otherwise clean GaAs(001)-c(4×4)α, reaction H* + H* → H2(g) (recombinative desorption) at the two atoms of one dimer (Ga-H and As-H), the dimer is the middle one of its block, 1.28 nm² cell by r²SCAN+rVV10 (remark: the surface rearranged as it relaxed) => d(H–H) at the TS (bond formed) 1.11 Å, TS bond length of the Ga–H bond that is cleaved 1.69 Å, TS bond length of the As–H bond that is cleaved 1.87 Å, lower bound on the TS imaginary frequency 1137 1/cm
otherwise H-terminated Si(001)-(2×1) with rebonded SB steps, reaction PH2* + H* → PH* + H2(g) (elimination from an adsorbed fragment; the group's H leaves with the other site's H) at two neighbouring rebonded atoms at a step's foot (Si-PH2 and Si-H), periodic surface cell, 4.73 nm² by r²SCAN+rVV10 (remark: the saddle may be that of another motion) => d(H–H) at the TS (bond formed) 0.76 Å, TS bond length of the P–H bond that is cleaved 2.63 Å, TS bond length of the Si–H bond that is cleaved 2.69 Å, lower bound on the TS imaginary frequency 162 1/cm